DFT results

- TiPd5Cu2 (I4/mmm): r²SCAN Ti-3d N(E_F) per eV per Ti atom 0.81, Pd-4d N(E_F) per eV per Pd atom 0.10, Cu-3d N(E_F) per eV per Cu atom 0.097
- Gd2S3-type Y2O3: r²SCAN elastic stiffness constant C44 59.3 GPa, elastic stiffness constant C55 82.0 GPa, elastic stiffness constant C66 70.3 GPa
- VPt9In2 (P4/mmm): r²SCAN absolute value of eQV_zz/h at the indium nucleus 24.9 MHz, highest zero-field quadrupole resonance frequency of the In nuclei 4.14 MHz
- ordered Ba0.5Ca0.5ZrO3 (Imm2): r²SCAN a-axis electron effective mass 0.73 m₀, effective mass of electrons along the crystallographic c axis 0.85 m₀, conduction-band effective mass along b 2.2 m₀
- Zr3Fe2In3 (P-62m): r²SCAN Zr-4d N(E_F) per eV per Zr atom 0.47, Fe-3d N(E_F) per eV per Fe atom 0.46, In-5s N(E_F) per eV per In atom 0.022, In-5p N(E_F) per eV per In atom 0.18
- MgOs2O6 (P42/mnm): r²SCAN calculated direct band gap 0.41 eV, bandgap calculated with spin–orbit coupling (SOC) 0.22 eV
- Tl2PbTcCl8 (P-1): r2SCAN+rVV10 distance between the nearest technetium and chlorine atoms 2.33 angstrom, distance between the nearest lead and chlorine atoms 2.79 angstrom, distance between the nearest thallium and chlorine atoms 2.91 angstrom
- Hf2Pd2InBi (I-42d): r²SCAN m_e* (∥ ab) 0.48 m₀, effective mass of electrons along the crystallographic c axis 0.69 m₀